Simulation summary

Within DFT (r2SCAN), N2NbOY (Pmc2_1) is found to have a ΔE(VB1–VB2) of 0.00 eV.